DFT results

1. amorphous InGaZnO4 quenched at 270 K/ps, O atom (neighbours Ga at 1.85 Å (which has 4 O), In at 2.11 Å (5 O), In at 2.13 Å (5 O); 2.42 Å from the defect) at an O vacancy (charge +2; the missing O was bonded to 1 In, 1 Ga and 2 Zn; nearest metals Ga at 2.2 Å, In at 2.4 Å, Zn at 2.7 Å, Zn at 2.9 Å and Ga at 3.3 Å): LAK with a full core hole on r2SCAN geometries (remark: such values missed their lab check; a learned potential made the glass) shift of the onset of the O K-edge absorption (relative to the same atom without the defect) 0.30 eV, shift of the centroid of the O K-edge absorption (relative to the same atom without the defect) -0.58 eV
2. amorphous oxide of Ga and Zn in the atomic ratio 1:1, O atom (neighbours Ga at 1.86 Å (which has 4 O), Ga at 1.93 Å (4 O), Ga at 1.97 Å (4 O); 1.86 Å from the defect) at an O vacancy (charge +2; the missing O was bonded to 2 Ga and 1 Zn; nearest metals Ga at 2.0 Å, Ga at 2.4 Å, Zn at 2.7 Å, Ga at 3.5 Å and Ga at 3.7 Å): r2SCAN with half a core hole (remark: such values missed their lab check; a learned potential made the glass) shift of the onset of the O K-edge absorption (relative to the same atom without the defect) -0.57 eV, shift of the centroid of the O K-edge absorption (relative to the same atom without the defect) -0.08 eV
3. amorphous oxide of In and Zn in the atomic ratio 5:1, O atom (neighbours In at 2.05 Å (which has 4 O), In at 2.07 Å (5 O), In at 2.11 Å (5 O); 2.75 Å from the defect) at an O vacancy (charge 0; the missing O was bonded to 3 In; nearest metals In at 1.9 Å, In at 2.5 Å, In at 2.5 Å, In at 3.1 Å and In at 3.3 Å): LAK with a full core hole on r2SCAN geometries (remark: such values missed their lab check; a learned potential made the glass; it may ionize in a larger cell) shift of the onset of the O K-edge absorption (relative to the same atom without the defect) -0.32 eV, shift of the centroid of the O K-edge absorption (relative to the same atom without the defect) 0.00 eV